formula & symmetry & functional & computed band gap [eV] \\
\hline
InZn₂Au₂ & P4/mbm & HSE06 & 0.00 \\